Computed values

Crystal  Case  Functional  Remark  0 K thermochemical threshold energy [eV]
gas-phase dissociative ionization e⁻ + Sc(OMe)3 → Sc(OMe)2⁺ + OCH3 + 2 e⁻  -  ωB97M-V//ωB97X-D3(BJ)  not checked against measurements  10.51
gas-phase ion-pair formation e⁻ + Co(C2Me2)(CO)(NO) → Co(C2Me2)(NO)⁻ + CO⁺ + e⁻  C2Me2: 2-butyne  ωB97M-V//ωB97X-D3(BJ)  not checked against measurements; spin-contaminated  14.34
gas-phase dissociative ionization e⁻ + WF5(OEt) → WF5⁺ + OEt + 2 e⁻  -  PBE0-D3(BJ)//ωB97X-D3(BJ)  not checked against measurements; a structure keeps a stray imaginary mode  12.79
gas-phase dissociative ionization e⁻ + SiH3(StBu) → SiH2(StBu)⁺ + H + 2 e⁻  -  B2GP-PLYP-D3(BJ)//ωB97X-D3(BJ)  not checked against measurements  10.29
gas-phase dissociative ionization e⁻ + Mo(dmae)2 → Mo(dmae) + dmae⁺ (rearranged) + 2 e⁻  dmae: 2-dimethylaminoethoxo  r2SCAN-D4//ωB97X-D3(BJ)  not checked against measurements; a ground state's spin is unsure  9.86
gas-phase dissociative ionization e⁻ + Te(vinyl)2 → Te(vinyl) + C2H3⁺ + 2 e⁻  -  r2SCAN-D4//ωB97X-D3(BJ)  not checked against measurements  11.18
gas-phase dissociative ionization e⁻ + ZrCl4(NMe3) → ZrCl3(NMe3) + Cl⁺ + 2 e⁻  -  B2GP-PLYP-D3(BJ)//ωB97X-D3(BJ)  not checked against measurements  17.65
gas-phase dissociative ionization e⁻ + BH(OMe) → BH + OCH3⁺ (rearranged) + 2 e⁻  -  CCSD(T)//ωB97X-D3(BJ)  not checked against measurements  12.13
the gas-phase dissociative ionization e⁻ + SbHCl2 → SbHCl⁺ + Cl + 2 e⁻  -  B2GP-PLYP-D3(BJ)//ωB97X-D3(BJ)  not checked against measurements  11.68
the gas-phase dissociative ionization e⁻ + Mo(CO)(N2) → Mo(CO) + N2⁺ + 2 e⁻  -  r2SCAN-D4//ωB97X-D3(BJ)  not checked against measurements; a ground state's spin is unsure  16.58
OH⁻ formation from gaseous SiOF(OH) by electron-induced ion-pair dissociation, leaving SiOF⁺  -  ωB97M-V//ωB97X-D3(BJ)  not checked against measurements  13.68
gas-phase dissociative ionization e⁻ + GeH2(OMe)2 → GeH(OMe)2⁺ + H + 2 e⁻  -  ωB97M-V//ωB97X-D3(BJ)  not checked against measurements  10.51